1. diamond-cubic germanium, substitutional As dopant complexed with a substitutional Si dopant (As_Ge–Si_Ge), at the measured lattice, charge +1, C3v symmetry, atom: the defect's Si, with 3 Ge and 1 As as neighbours: r²SCAN on-site IFC along the stiffest principal axis (rest of the lattice fixed) 12.7 eV/Å², self-force constant along the middle principal axis with the rest of the lattice frozen 12.7 eV/Å², lowest eigenvalue of the single-atom Hessian (all other atoms frozen) 10.5 eV/Å²
2. wurtzite aluminium nitride in P6_3mc, hexagonal, substitutional B impurity at the Al site complexed with a substitutional Si impurity at the Al site (B_Al–Si_Al), charge -1, C1 symmetry, atom: the defect's Si, with 4 N as neighbours: r²SCAN on-site IFC along the stiffest principal axis (rest of the lattice fixed) 40.8 eV/Å², self-force constant along the middle principal axis with the rest of the lattice frozen 29.6 eV/Å², lowest eigenvalue of the single-atom Hessian (all other atoms frozen) 28.4 eV/Å²